Calculations on YZrSi2 (P21/m) (temperature: 1200) with PET-MAD yield a mean CLTE, 300 K to 1200 K (MD, universal potential) of 11.2 ppm/°C and a largest minus smallest linear CTE along the crystallographic axes (300 to 1200 K, molecular dynamics with a foundation potential) of 15.6 ppm/°C.